Calculated properties

formula  space group  case  method  remark  result
Mg5GaSn  No. 123  cadmium-on-gallium substitution, 1 in 8  hybrid DFT (HSE06)  doubtful  density of states N(E) averaged over approximately EF ± 0.4 eV 0.240 states/eV per atom
Mg3SiGe  Pmc21  -  hybrid DFT (HSE06)  doubtful: it includes the strain energy of another functional's geometry  ΔE_mix vs. P4/mbm Mg3Si2 and P4/mbm Mg3Ge2 3.050 meV atom⁻¹
Ba4Pb2Bi5  P2/m  -  r2SCAN+rVV10+SOC  -  density of states N(E) averaged over approximately EF ± 0.4 eV 0.444 states/eV per atom
MgZrPtPd  F-43m  Zn substituting for Mg, 1 in 8  DFT (PBEsol)  -  substitution energy E_sub 0.35 eV